Simulation summary

Formula, Symmetry, Method, Result
Cs2PtS2, Immm, DFT-HSE06, formation energy -1.05 eV/atom
TiAu3, #221, DFT-r2SCAN, D_calc 15.13 g/cm^3; mean NN distance 2.915 Å; unit-cell parameter a 4.123 Å; average distance from the Au site to its 12 nearest neighbors 2.915 Å